Calculated properties

pristine TiN(100), trimethylgallium adsorbed on a full inhibitor layer of butanethiol (bound by BuSH → C4H9S* + ½ H2; 5.6 per nm²), 1.78 nm² of surface per supercell
functional: r2SCAN+rVV10
remark: its electronic state is in doubt; the reference layer relaxed to a lower form
shortest distance from the molecule's Ga to an inhibitor's H: 2.43 Å
height of the precursor's Ga above the undisturbed layer's top heavy atom: 2.8 Å
net Bader charge of the adsorbed molecule: -0.01 e